HfSeTe (P3m1, no. 156) by DFT-LDA => average DOS within approximately ±0.2 eV of the Fermi level 0.238 states/eV per atom
Ti$_{2}$Nb$_{4}$C$_{3}$ (P$\bar{3}$m1, no. 164) by PET-OMAD-S (machine-learned potential) => C44 39.16 GPa, isotropic Poisson ratio (VRH) 0.330, aggregate compressional wave velocity V$_{P}$ 6.097 km s⁻¹, transverse acoustic velocity v$_{T}$ in polycrystalline form 3.068 km s⁻¹, Debye temperature from elastic constants 430.3 K